First-principles data

Crystal & Space group & Case & Functional & Remark & Result \\
\hline
epsilon-gallium(II) selenide & - & Ir substitutional on Ga (Ir_Ga) (site 1 of 2), 1 in 16 & DD-r²SCANH & doubtful & net spin moment of the cell 0.500 μB; largest spin moment on one atom 0.282 μB \\
NaAgIn2Te4 & I-42m, #121 & Sn substitutional on In (Sn_In), 1 in 10 & DFT-HSE06 & doubtful & net spin moment of the cell 1 μB \\
ilmenite NiTiO3 & R-3 & Sc substituting for Ni, 12.5% Sc & DFT-r2SCAN & not the ground state & net spin moment of the cell 13 μB; largest spin moment on one atom 1.632 μB \\
Ba3ZrFe2O9 & P-3m1, #164 & K substitutional on Ba (K_Ba) (site 2 of 2), 1 in 9 & r²SCAN+rVV10 & - & net spin moment of the cell 23 μB \\
corundum-type In2O3 & R-3c & Ir substituting for In, 1 in 12 & vdW-DF2 & - & net spin moment of the cell 0.060 μB; largest spin moment on one atom 0.042 μB \\
Sr2CuO2At & R-3m & Ni substituting for Cu, 1 in 4 & r²SCAN+rVV10 & - & net spin moment of the cell 1 μB; largest spin moment on one atom 0.838 μB \\
YScO3 & Pnma & Hf substituting for Y, 1 in 8 & DFT-PBEsol & doubtful: the cell isn't fully relaxed & net spin moment of the cell 0.919 μB; largest spin moment on one atom 0.104 μB \\
FeAs2O & Pmc21, #26 & neutral vacancy on the O sublattice (V_O), 32-atom cell & GAM & - & net spin moment of the cell 0.001 μB; largest spin moment on one atom 3.371 μB \\
Cs2BaI4 & C2/m, #12 & neutral vacancy on the Cs sublattice (V_Cs), 28-atom cell & PBEsol+D3(BJ) & doubtful & net spin moment of the cell 0.472 μB; largest spin moment on one atom 0.123 μB \\
NpOSe & P4/nmm & neutral O vacancy, 24-atom cell & DFT-HSE06 & - & net spin moment of the cell 26 μB; largest spin moment on one atom 3.301 μB \\
chalcopyrite magnesium silicon arsenide & I-42d, #122 & Ru substitutional on Mg (Ru_Mg), 1 in 10 & DFT-r2SCAN & - & net spin moment of the cell 2 μB; largest spin moment on one atom 1.176 μB \\
CsBC4N4 & C2/c, #15 & neutral vacancy on the C sublattice (V_C), 40-atom cell & DFT (LDA) & - & net spin moment of the cell 2 μB; largest spin moment on one atom 1.013 μB \\
K2AuSb & Cmcm, #63 & neutral vacancy on the Sb sublattice (V_Sb), 32-atom cell & DFT-r2SCAN & - & net spin moment of the cell 1 μB; largest spin moment on one atom 0.041 μB \\
InGa2AlAs4 & Pm, #6 & neutral vacancy on the As sublattice (V_As) (next to 2 Al, 1 Ga and 1 In), 32-atom cell & revTPSS & doubtful: the moment doesn't fit the electron count, so bands are partly filled on this k-mesh & net spin moment of the cell 0.664 μB; largest spin moment on one atom 0.048 μB \\
BiCrS3 & P-1 & Ti substituting for Bi, 1 in 6 & r²SCAN+rVV10 & - & net spin moment of the cell 19 μB; largest spin moment on one atom 2.995 μB \\
scheelite-type CaMoO4 & I41/a & Pb substituting for Mo, 1 in 8 & DFT-r2SCAN & - & net spin moment of the cell 2.001 μB; largest spin moment on one atom 0.545 μB \\
Ba3As2P & P-62m & neutral Ba vacancy (site 1 of 2), 36-atom cell & mTASK & - & net spin moment of the cell 2 μB; largest spin moment on one atom 0.182 μB \\
Li2MnTeO6 & C2 & neutral O vacancy (site 2 of 3), 30-atom cell & DFT-r2SCAN & - & net spin moment of the cell 9 μB; largest spin moment on one atom 2.626 μB \\
3R-LaCuO2 & - & Eu substitutional on La (Eu_La), 25% Eu & DFT-r2SCAN & - & net spin moment of the cell 6 μB; largest spin moment on one atom 6.168 μB \\
strontium tungsten oxide (SrWO4) & C2/c, #15 & Lu substitutional on Sr (Lu_Sr), 1 in 4 & WC & doubtful: the moment doesn't fit the electron count, so bands are partly filled on this k-mesh & net spin moment of the cell 0.877 μB; largest spin moment on one atom 0.491 μB \\
aluminum orthovanadate (AlVO4) & P2/c, #13 & neutral Li interstitial (Li_i), 24-atom cell & optB86b-vdW+U & - & net spin moment of the cell 1 μB; largest spin moment on one atom 0.966 μB \\
Ni2ZrSnO6 & R3 & neutral Zr interstitial, 40-atom cell & AM05 & not the ground state & net spin moment of the cell 14 μB; largest spin moment on one atom 1.446 μB \\
ordered Sn0.25Ge0.75O2 & C2, #5 & Sb substitutional on Ge (Sb_Ge) (site 2 of 2), 1 in 6 & DFT-r2SCAN & - & net spin moment of the cell 1 μB; largest spin moment on one atom 0.224 μB \\
Cs2ThCl6 & Fm-3m, #225 & Ba substitutional on Cs (Ba_Cs), 1 in 8 & DFT-PBEsol & - & net spin moment of the cell 1 μB; largest spin moment on one atom 0.139 μB \\
Rb2K2HgP2 & R-3m, #166 & In substitutional on Hg (In_Hg), 1 in 4 & DFT-HSE06 & doubtful & net spin moment of the cell 1 μB \\
Na2CdSnBr6 & R3, #146 & In substitutional on Sn (In_Sn), 1 in 4 & DFT-PBEsol & - & net spin moment of the cell 1 μB; largest spin moment on one atom 0.309 μB \\
In4Ga2P3As3 & P-4m2, #115 & neutral antisite In on the As sublattice (In_As) (next to 4 Ga), 24-atom cell & MS1 & doubtful & net spin moment of the cell 0.222 μB; largest spin moment on one atom 0.036 μB \\
Co2S25 & P1, #1 & close pair & DFT (LDA) & - & net spin moment of the cell 2.001 μB; largest spin moment on one atom 1.520 μB \\
In5Al2Sb7 & P1 & neutral In vacancy (site 3 of 5), 42-atom cell & DFT (LDA) & doubtful: the moment doesn't fit the electron count, so bands are partly filled on this k-mesh & net spin moment of the cell 0.663 μB; largest spin moment on one atom 0.203 μB \\
lithium niobite (LiNbO2) & - & Ag substitutional on Nb (Ag_Nb), 1 in 8 & vdW-DF2 & doubtful: the moment doesn't fit the electron count, so bands are partly filled on this k-mesh & net spin moment of the cell 0.994 μB; largest spin moment on one atom 0.210 μB \\
ordered Sr0.75Ca0.25O & Pm-3m, #221 & F substitutional on O (F_O) (next to 6 Sr), 1 in 16 & DFT-HSE06 & doubtful & net spin moment of the cell 0.000 μB; largest spin moment on one atom 0.000 μB \\
dirubidium manganese tetrachloride (Rb2MnCl4) & I4/mmm, #139 & I substitutional on Cl (I_Cl) (next to 1 Mn), 1 in 16 & DFT-r2SCAN & - & net spin moment of the cell 0.000 μB; largest spin moment on one atom 4.519 μB \\